Simulation summary

DFT-r2SCAN predicts that RuRh₃B₄ (Pmm2) has a ρ of 9.30 g cm⁻³, a signed distance to the hull of all other phases (positive above) of 22 meV atom⁻¹, an E_coh of 6.32 eV per atom and a density of states at the Fermi energy of 0.21 per eV per atom.